Computed values

| formula | case | method | remark | initial mean ICOHP of intact Si–C backbonds, surface Si later bonded to 1 added H [eV] | ICOHP_avg,after of retained Si–C back bonds for surface Si coordinated by 1 added H [eV] |
|---|---|---|---|---|---|
| H-covered 4H-SiC(11-20) (bare starting surface, 7.5 H nm⁻²) | A = 1.07 nm² per surface cell | r²SCAN+rVV10 | from a provisional projection | -8.50 | -7.03 |